Simulation summary

1. tantalum tin sulfide (TaSnS4), 2D slab, under an in-plane biaxial strain of +1%: DFT (PBEsol) nearest-neighbor distance averaged over all atoms 2.482 Å, thickness between the outermost atoms 2.843 Å, minimum first-shell distance around Ta 2.446 Å, longest Ta bond length in the first coordination shell 2.479 Å
2. TiSiO4 [F-43m]: DFT (r2SCAN) E_f -3.09 eV atom⁻¹
3. GeBi2Sb2Te7 [P3m1]: PET-MAD-S 1.6 (machine-learned potential) (remark: doubtful: it includes the strain energy of another functional's geometry) E_f -0.18 eV atom⁻¹
4. SnTe [Cmcm], -1.5% uniaxial strain along [100]: rev-vdW-DF2 longest Te bond length in the first coordination shell 3.201 Å, mean transverse strain ε_trans 0.551 %